DFT results

HSE06 hybrid DFT gives the double perovskite RhLa₂MgO₆(010) surface (8.4 Å thick film) a maximum local spin moment of 0.609 μ_B.

HSE06 hybrid DFT predicts that Ni₅O₈ (space group R3̄m, no. 166) has a maximum local spin moment of 1.779 μ_B.